Simulation summary

According to HSE06-D3//r²SCAN+rVV10, iPrOH adsorbed on bare bixbyite In2O3(111) (coverage 0.56 per nm², intact) has an energy of adsorption, negative when adsorption is favorable of -1.27 eV.

According to rev-vdW-DF2//r²SCAN+rVV10, H₂O₂ on clean monoclinic HfO₂(001) (coverage 0.95 per nm², intact) (remark: the surface is metastable, as it has a lower form; at best metastable, as a reacted form is lower in r2SCAN+rVV10; a bond of the surface opens) has an energy of adsorption, negative when adsorption is favorable of -1.52 eV.

According to r²SCAN+rVV10, SiH3(NMe2) adsorbed on bare tetragonal SrTiO3(001), TiO2-ended (coverage 0.83 per nm², intact) (remark: not checked against measurements; the real surface's reconstruction is left out) has an energy of adsorption, negative when adsorption is favorable of -2.29 eV.

According to HSE06-D3//r²SCAN+rVV10, Zr(NMe2)4 adsorbed on Si(100)-(2×1), with one NH2 and one H on each dimer, and every NH2 on the same side of the row (coverage 0.85 per nm², intact) (remark: not checked against measurements) has an energy of adsorption, negative when adsorption is favorable of -1.03 eV.

At the ωB97M-V//r²SCAN+rVV10 level, PH₃ adsorbed on GaN(101̄0) with one OH on each top Ga and one H on each top N (coverage 1.01 per nm², intact) (remark: not checked against measurements) shows an energy of adsorption, negative when adsorption is favorable of -0.37 eV.

At the optB88-vdW//rev-vdW-DF2 level, N2 adsorbed on Mo(110) precovered with 4.5 N(CH3)2 per nm² (1.12 nm² cell) (remark: the same calculation in rev-vdW-DF2 missed its lab check on clean surfaces) shows an Ead (negative = bound) of -1.13 eV and a ΔE_ads relative to the clean surface (positive = weaker adsorption) of 0.37 eV.

According to rev-vdW-DF2, Ru(EtCp)2 adsorbed on Ru(10-15) precovered with 5.9 CO per nm² (1.69 nm² cell) (remark: this method missed its lab check on clean surfaces; an adsorbate's ring lies on the surface, and has nearly left its metal) has an Ead (negative = bound) of -2.91 eV and a ΔE_ads relative to the clean surface (positive = weaker adsorption) of 0.16 eV.

At the r²SCAN+rVV10//rev-vdW-DF2 level, SiH2Cl2 adsorbed on Si-terminated tetragonal WSi2(112) precovered with 8.0 Cl per nm² (1.24 nm² cell) (remark: the same calculation in rev-vdW-DF2 missed its lab check on clean surfaces; the surface itself rearranges; the layer rearranges into a lower form than its reference; the layer has a lower arrangement that the search missed; may include a further rebuilding of the surface) shows an Ead (negative = bound) of -0.34 eV and a ΔE_ads relative to the clean surface (positive = weaker adsorption) of 0.05 eV.

According to rev-vdW-DF2, AlH₂I adsorbed on the Al-terminated NiAl(100) surface (remark: this method missed its lab check) has an Ead (negative = bound) of -2.85 eV and an E_form (ref. Al(s), HI(g), H₂(g)) of -2.91 eV.

At the r²SCAN+rVV10//rev-vdW-DF2 level, HCl adsorbed on the Si-terminated TaSi₂(101̄2) surface pre-covered by 5.2 Cl nm⁻² (1.53 nm² cell) (remark: the same calculation in rev-vdW-DF2 missed its lab check on clean surfaces) shows an Ead (negative = bound) of -0.34 eV and a ΔE_ads relative to the clean surface (positive = weaker adsorption) of -0.10 eV.

At the r²SCAN+rVV10//rev-vdW-DF2 level, RuCl4 adsorbed on Ru/Si-terminated CsCl-type RuSi(110) precovered with 16.5 Ru per nm² (0.97 nm² cell) (remark: the same calculation in rev-vdW-DF2 missed its lab check on clean surfaces; the program warned about an electronic state; an adsorbed state may be short-lived; it may split as it lands; may be bound too weakly, as this method favours another spin) shows an Ead (negative = bound) of -7.88 eV and a ΔE_ads relative to the clean surface (positive = weaker adsorption) of -3.28 eV.

At the HSE06-D3//r²SCAN+rVV10 level, pyridine adsorbed on Ge(111), with one Cl on each top Ge atom (coverage 0.80 per nm², intact) (remark: not checked against measurements) shows an energy of adsorption, negative when adsorption is favorable of -0.34 eV.

According to rev-vdW-DF2, AlCl₃ on PF₃-covered, Al-terminated RuAl(100) (PF₃ coverage 1.9 nm⁻²) (1.07 nm² cell) (remark: this method missed its lab check on clean surfaces) has an Ead (negative = bound) of -2.47 eV and a ΔE_ads relative to the clean surface (positive = weaker adsorption) of 0.07 eV.

At the r²SCAN+rVV10//rev-vdW-DF2 level, SiH₃CH₃ on Si-terminated C54 TiSi₂(111) with 8.8 preadsorbed Si atoms per nm² (1.36 nm² cell) (remark: the same calculation in rev-vdW-DF2 missed its lab check on clean surfaces) shows an Ead (negative = bound) of -0.29 eV.

At the RPBE-D3//r²SCAN+rVV10 level, EtOH adsorbed on amorphous Si3N4 with 4.3 F and 4.3 NH per nm² (coverage 0.86 per nm², intact) (remark: not checked against measurements; one small patch, and a learned potential made the glass; the surface is metastable, as it has a lower form) shows an energy of adsorption, negative when adsorption is favorable of -0.60 eV.

According to r²SCAN+rVV10//rev-vdW-DF2, atomic I adsorbed on Co/Si-terminated CoSi(100) precovered with 1.3 iPr-amd per nm² (1.56 nm² cell, iPr-amd: N,N'-diisopropylacetamidinate) (remark: the same calculation in rev-vdW-DF2 missed its lab check on clean surfaces; the slab's lower magnetic state isn't used) has an Ead (negative = bound) of -2.88 eV.

According to ωB97M-V//r²SCAN+rVV10, Si₂Cl₆ on the chlorinated rutile TiO₂(110) surface carrying 2.6 terminal and 2.6 bridging Cl atoms per nm² (coverage 0.87 per nm², intact) (remark: not checked against measurements; depends on the slab's thickness) has an energy of adsorption, negative when adsorption is favorable of -0.77 eV.

At the rev-vdW-DF2 level, CoCl₂ on Al/Co-terminated CoAl(110) with 14.3 preadsorbed Al atoms/nm² (0.91 nm² cell) (remark: this method missed its lab check on clean surfaces; an adsorbed state may be short-lived; it may split as it lands) shows an Ead (negative = bound) of -4.58 eV.

At the rev-vdW-DF2 level, Si₂Cl₆ on PF₃-covered, Si-terminated Mo₃Si(110) (PF₃ coverage 3.0 nm⁻²) (1.35 nm² cell) (remark: this method missed its lab check on clean surfaces) shows an Ead (negative = bound) of -0.59 eV.

According to rev-vdW-DF2//r²SCAN+rVV10, C2H6 adsorbed on hydroxylated rutile SnO2(110), with 4.7 terminal OH and 4.7 bridging OH per nm² (coverage 0.78 per nm², intact) (remark: not checked against measurements; depends on the slab's thickness) has an energy of adsorption, negative when adsorption is favorable of -0.20 eV.

At the rev-vdW-DF2 level, H₂* on Ni/Si-terminated NiSi(111) with 1.9 EtCp/nm² (1.54 nm² cell) (remark: this method missed its lab check on clean surfaces) shows an Ead (negative = bound) of -0.09 eV.

At the optB88-vdW//rev-vdW-DF2 level, (CH3)2NNH2 adsorbed on Rh(111) precovered with 9.9 F per nm² (1.01 nm² cell) (remark: the same calculation in rev-vdW-DF2 missed its lab check on clean surfaces) shows an Ead (negative = bound) of -3.21 eV and a ΔE_ads relative to the clean surface (positive = weaker adsorption) of -1.49 eV.

At the ωB97M-V//r²SCAN+rVV10 level, HfI₄ on clean monoclinic ZrO₂(1̄11) (coverage 0.75 per nm², intact) (remark: not checked against measurements) shows an energy of adsorption, negative when adsorption is favorable of -4.27 eV.

According to rev-vdW-DF2, Si3H8 adsorbed on Si-terminated PtSi(011) (axes b < a < c) precovered with 5.1 F per nm² (1.58 nm² cell) (remark: this method missed its lab check on clean surfaces; it may split as it lands) has an Ead (negative = bound) of -0.52 eV and a ΔE_ads relative to the clean surface (positive = weaker adsorption) of -0.03 eV.